Simulation summary

Calculations on La-site Sr in orthorhombic LaTiO3 (site fraction 1/8) with r2SCAN meta-GGA yield a ΔE_sub of -0.30 eV.

Calculations on Al-site Zn (15-fold site) in Nb3CrAl2C2 in P3m1 (site fraction 1/8) with HSE06 hybrid DFT yield a ΔE_sub of 0.66 eV.

Calculations on Pd-site Ag (site 2 of 2) in Ca2Pd in P31m (site fraction 1/9) with r²SCAN+rVV10 yield a ΔE_sub of 0.82 eV.

Calculations on Ti-site In (3-fold site) in Ti2Mo2S7Te in P3m1 (site fraction 1/8) with r²SCAN+D3(BJ) yield a ΔE_sub of 3.12 eV.

With HSE06 hybrid DFT, we obtain for Zn-site Al (site 2 of 3) in Mg3Cd2Zn3Se8 in Pm (site fraction 1/6) (remark: doubtful: it includes the strain energy of another functional's geometry) a ΔE_sub of 1.12 eV.

With SevenNet-l3i5 (machine-learned potential), we obtain for Pd-site Zn (11-fold site) in NbPd5Al in P4/mmm (site fraction 1/20) a ΔE_sub of 0.58 eV.

Calculations on La substituting for Sm in SmRu3B2 in P6/mmm (1 in 6) with r2SCAN meta-GGA yield a ΔE_sub of -0.24 eV.

With AM05, we obtain for Au substituting for Co in HfCoSi in Pnma (1 in 8) (remark: doubtful: it includes the strain energy of another functional's geometry) a ΔE_sub of 0.92 eV.

Calculations on Sn-site Bi (next to 2 Ge and 2 Sn) in Sn2GeSi in I212121 (site fraction 1/16) with PET-MAD-S 1.6+D3(BJ) (machine-learned potential) yield a ΔE_sub of 0.60 eV.

Calculations on Nb-site Sn (6-fold site) in Ba2Nb2O7 in Cmc21 (site fraction 1/8) with DFT (PBEsol) (remark: doubtful: it relaxed to a cell whose proportions differ from the given one's by over 8%) yield a ΔE_sub of 6.33 eV.

With r²SCAN+rVV10, we obtain for Ru substituting for Fe (site 1 of 3) in FeGa in R-3m (1 in 13) (remark: doubtful: it includes the strain energy of another functional's geometry) a ΔE_sub of 0.32 eV.

Calculations on Nb-site Ir (6-fold site) in Nb3Si2 in P4/mbm (site fraction 1/18) with rev-vdW-DF2 (remark: doubtful: it includes the strain energy of another functional's geometry) yield a ΔE_sub of 1.22 eV.